First-principles data

- AgCu6In (P-6m2), neutral interstitial O atom (O_i), 24-atom cell: DFT-HSE06 N(E) within ~0.4 eV of EF 0.204 states/eV per atom
- Hf2GaAl3 (R-3m), neutral Al antisite on the Hf site (AlHf), 24-atom cell, from the pure elements: DFT-r2SCAN formation enthalpy 2.00 eV
- Pt3Al2 (P63/mmc), (10-10) facet, 9.3 Å film: DFT-PBEsol surface energy γ 1.86 J/m2
- MgIrP (Pnma), Al substituting for Mg, 1 in 8: DFT-HSE06 (remark: doubtful: the cell isn't fully relaxed) N(E) within ~0.4 eV of EF 0.233 states/eV per atom